Task: estimate the r2SCAN result for Ta3Nb2W4 (space group C2/m).
Answer: Vzz at the Nb nucleus 2.75 ×10²¹ V/m², electric field gradient asymmetry η at the niobium nucleus 1, Nb quadrupolar coupling constant CQ (absolute value) 21.3 MHz and highest pure quadrupole resonance frequency of niobium 3.25 MHz